First-principles data

According to r²SCAN, the recoil ejection of S from the surface of initially bare monoclinic HfO2(-111), then modified (O replaced by S: 3.1 per nm²) (kick along the outward normal to the S atom, which has 2 S-Hf bonds to the surface and is outermost, 1.31 nm² cell at 0 K) has a mean S-Hf bond length between it and the substrate before the kick of 2.45 Å, a net atomic charge from Bader analysis of the S atom about to be kicked of -1.07 e and an average net atomic charge (Bader) per Hf atom bonded to it before the recoil is applied of 2.48 e.